Compound  System  Functional  Remark  Result
clean molybdenum (110) surface  reaction Hf(OiPr)4 → Hf(OiPr)3* + OiPr* (Hf(OiPr)4 = tetraisopropoxohafnium), in-plane cell area 1.54 nm²  r2SCAN+rVV10  -  Bader charge on the reacting Hf atom in the transition state 2.11 e; Bader charge on the reacting O atom in the transition state -1.21 e
a-HfO2 with a surface OH coverage of 6.7 per nm²  reaction O-H* + HfCl4 → O-HfCl3* + HCl at a full inhibitor layer of trimethoxy(phenyl)silane (bound by SiPh(OMe)3 + H* → SiC8H11O2* + CH4O; 2.5 per nm²), in-plane cell area 1.19 nm²  r2SCAN+rVV10  an unconfirmed saddle; one patch of a glass that a learned potential made; other bonds change too  Bader charge on the reacting Hf atom in the transition state 2.57 e; Bader charge on the reacting Cl atom in the transition state -0.49 e
α-cristobalite SiO2(101) with 4.9 single silanols per nm²  reaction O-Hf(OMe)3* + H2O + H2O → O-Hf(OH)(OMe)2* + MeOH + H2O (co-reactant's ligand exchange; following O-H* + Hf(OMe)4 → O-Hf(OMe)3* + MeOH; the grafted Hf is bonded to one O and one OH of the surface), 1.63 nm² cell  r2SCAN+rVV10  -  Bader charge on the reacting Hf atom in the transition state 2.73 e